First-principles data

amorphous In-Ga-Zn oxide (In:Ga:Zn = 1:4:1), Ga atom (bonded to 5 O; 3.70 Å from the defect) at interstitial H (charge -1; as H on metal; nearest metals Ga at 1.8 Å, In at 1.9 Å, Ga at 2.8 Å, Ga at 3.0 Å and Zn at 3.2 Å) by r²SCAN (remark: not checked against measurements; a learned potential made the glass; usually not the lowest form at this charge; without the cell's charged background, about 0.2 eV higher per unit of positive charge; with the core hole its sign may differ) => ΔE_B(Ga 1s, initial state) with respect to the pristine-film Ga average 0.03 eV, initial-state Ga 1s core-level binding energy shift relative to the same atom in the defect-free structure 0.07 eV
In-Ga-O in the amorphous phase (In:Ga at. ratio 1:5), Ga atom (bonded to 4 O; 2.97 Å from the defect) at interstitial H (charge -1; as H on metal; nearest metals Ga at 1.6 Å, Ga at 2.1 Å, In at 2.9 Å, Ga at 3.0 Å and Ga at 3.0 Å) by r²SCAN (remark: not checked against measurements; a learned potential made the glass; usually not the lowest form at this charge; without the cell's charged background, about 0.2 eV higher per unit of positive charge; with the core hole its sign may differ) => ΔE_B(Ga 1s, initial state) with respect to the pristine-film Ga average -0.12 eV, initial-state Ga 1s core-level binding energy shift relative to the same atom in the defect-free structure -0.01 eV
amorphous Ga-Zn oxide (Ga:Zn = 1:1), Ga atom (bonded to 5 O; 3.85 Å from the defect) at interstitial H (charge -1; as H on metal; nearest metals Zn at 1.6 Å, Zn at 1.7 Å, Ga at 3.2 Å, Ga at 3.2 Å and Ga at 3.5 Å) by r²SCAN (remark: not checked against measurements; a learned potential made the glass; usually not the lowest form at this charge; includes a lasting rearrangement of the glass; without the cell's charged background, about 0.2 eV higher per unit of positive charge; with the core hole its sign may differ) => ΔE_B(Ga 1s, initial state) with respect to the pristine-film Ga average 0.18 eV, initial-state Ga 1s core-level binding energy shift relative to the same atom in the defect-free structure 0.03 eV
Ga-Zn-O in the amorphous phase (Ga:Zn at. ratio 1:2), Ga atom (bonded to 4 O; 3.94 Å from the defect) at interstitial H (charge +1; as a hydroxyl; nearest metals Zn at 2.3 Å, Zn at 2.4 Å, Ga at 2.5 Å, Zn at 2.5 Å and Zn at 2.5 Å) by r²SCAN (remark: not checked against measurements; a learned potential made the glass; without the cell's charged background, about 0.2 eV higher per unit of positive charge; with the core hole its sign may differ) => ΔE_B(Ga 1s, initial state) with respect to the pristine-film Ga average 0.60 eV, initial-state Ga 1s core-level binding energy shift relative to the same atom in the defect-free structure 0.10 eV
amorphous In-Ga oxide (In:Ga = 1:2), Ga atom (bonded to 4 O; 3.01 Å from the defect) at interstitial H (charge -1; as H on metal; nearest metals Ga at 1.6 Å, Ga at 2.0 Å, Ga at 2.9 Å, Ga at 3.0 Å and In at 3.1 Å) by r²SCAN (remark: not checked against measurements; a learned potential made the glass; usually not the lowest form at this charge; without the cell's charged background, about 0.2 eV higher per unit of positive charge; with the core hole its sign may differ) => ΔE_B(Ga 1s, initial state) with respect to the pristine-film Ga average -0.66 eV, initial-state Ga 1s core-level binding energy shift relative to the same atom in the defect-free structure -0.01 eV
amorphous Ga2O3, Ga atom (bonded to 4 O; 2.60 Å from the defect) at an O vacancy holding two H (charge 0; as two H on metals; the missing O was bonded to 3 Ga; nearest metals Ga at 1.9 Å, Ga at 2.2 Å, Ga at 2.6 Å, Ga at 2.7 Å and Ga at 2.9 Å) by r²SCAN (remark: not checked against measurements; a learned potential made the glass; with the core hole its sign may differ) => ΔE_B(Ga 1s, initial state) with respect to the pristine-film Ga average 0.08 eV, initial-state Ga 1s core-level binding energy shift relative to the same atom in the defect-free structure -0.12 eV
Ga-Zn-O in the amorphous phase (Ga:Zn at. ratio 2:1), Ga atom (bonded to 4 O; 2.45 Å from the defect) at interstitial H (charge -1; as a hydroxyl; nearest metals Ga at 2.4 Å, Zn at 2.6 Å, Zn at 2.7 Å, Zn at 3.1 Å and Ga at 3.2 Å) by r²SCAN (remark: not checked against measurements; a learned potential made the glass; metals trap two of the electrons; without the cell's charged background, about 0.2 eV higher per unit of positive charge; with the core hole its sign may differ) => ΔE_B(Ga 1s, initial state) with respect to the pristine-film Ga average 0.17 eV, initial-state Ga 1s core-level binding energy shift relative to the same atom in the defect-free structure 0.33 eV